ordered GaTe<sub>0.25</sub>Se<sub>0.75</sub> (P3m1), +2.4% uniaxial strain along [11-20] / PBE+rVV10L (remark: doubtful: the gap is so narrow that the bands may be inverted) / hole mass (harmonic mean over directions) 0.095 m_e
indium aluminum gallium oxide (In<sub>2</sub>AlGaO<sub>6</sub>) (Imm2) / mBJ (remark: doubtful) / hole mass (harmonic mean over directions) 2.432 m_e
zinc cadmium tin oxide (Zn<sub>2</sub>Cd<sub>3</sub>Sn<sub>3</sub>O<sub>8</sub>) (C2) / DFT-LDA / hole mass (harmonic mean over directions) 0.853 m_e
rubidium silver chloride (RbAgCl<sub>2</sub>) (P-3m1) / DFT (PBE) / hole mass (harmonic mean over directions) 1.655 m_e
Nb<sub>2</sub>O<sub>5</sub> (niobia) (Pmmn), +2.25% biaxial strain in the (010) plane, other dimensions held / DFT-LDA / hole mass (harmonic mean over directions) 2.196 m_e / energy relative to the unstrained cell 15.02 meV/atom / mean in-plane stress, positive in tension 7.729 GPa
beta-pearl ash, +0.5% uniaxial strain along [010] / DFT (r2SCAN) (remark: doubtful) / hole mass (harmonic mean over directions) 4.285 m_e
In<sub>3</sub>GaTeSe<sub>3</sub> (P3m1) / DFT (r2SCAN) / hole mass (harmonic mean over directions) 0.190 m_e
barium calcium titanium oxide (BaCaTi<sub>2</sub>O<sub>6</sub>) (P4/mmm), +2% uniaxial strain along [001] / PW91 (remark: doubtful) / hole mass (harmonic mean over directions) 1.176 m_e
barium lithium scandium oxide (Ba<sub>2</sub>LiScO<sub>4</sub>) (P4/mmm), +1% biaxial strain in the (001) plane, other dimensions held / DFT (PBEsol) / hole mass (harmonic mean over directions) 0.950 m_e / mean in-plane stress, positive in tension 2.123 GPa
ZnSiO<sub>3</sub> (zinc metasilicate) (Cm) / DFT (PBE) (remark: doubtful) / hole mass (harmonic mean over directions) 1.416 m_e
lanthanum yttrium vanadium oxide (LaYV<sub>2</sub>O<sub>8</sub>) (I-4m2) / DFT (r2SCAN) (remark: doubtful) / hole mass (harmonic mean over directions) 1.512 m_e
SbNbC2, sheet / DFT (PBEsol) / hole mass (harmonic mean over directions) 0.678 m_e
aluminum indium gallium oxide (Al<sub>2</sub>InGaO<sub>6</sub>) (P-3m1) / DFT (PBE) / hole mass (harmonic mean over directions) 1.528 m_e
NaLaHf2O6 (I-42m) / rev-vdW-DF2 / hole mass (harmonic mean over directions) 1.233 m_e
copper zinc tin oxide (CuZnSn<sub>4</sub>O<sub>10</sub>) (Amm2) / DFT (r2SCAN) / hole mass (harmonic mean over directions) 3.725 m_e / largest spin moment on one atom 0.680 μB
strontium calcium tin oxide (SrCaSn<sub>2</sub>O<sub>6</sub>) (P4/mmm), on the lattice of SrPbSn2O6 / DFT (PBEsol) (remark: doubtful) / hole mass (harmonic mean over directions) 1.010 m_e
YTaO4 (Cmmm) / SCAN / hole mass (harmonic mean over directions) 2.292 m_e
LiF (lithium fluoride), +0.8% uniaxial strain along [001] / WC (remark: doubtful) / hole mass (harmonic mean over directions) 2.521 m_e
Sn2HfZrO6 (P4/mmm) / AM05 (remark: doubtful) / hole mass (harmonic mean over directions) 0.391 m_e
Ag<sub>3</sub>AsSe<sub>3</sub> (R3c), +1.5% biaxial strain in the (0001) plane / mBJ / hole mass (harmonic mean over directions) 0.393 m_e
CdSnO2 (P4mm) / PBE+rVV10L / hole mass (harmonic mean over directions) 0.805 m_e
gamma-TaNO, -1.5% uniaxial strain along [010] / DFT (PBEsol) / hole mass (harmonic mean over directions) 1.037 m_e / energy relative to the unstrained cell 2.971 meV/atom / uniaxial stress, positive in tension -4.502 GPa
InSe, sheet / r2SCAN+SOC / hole mass (harmonic mean over directions) 5.343 m_e
Zr<sub>3</sub>Si<sub>3</sub>N<sub>8</sub> (R3) / TASK / hole mass (harmonic mean over directions) 1.698 m_e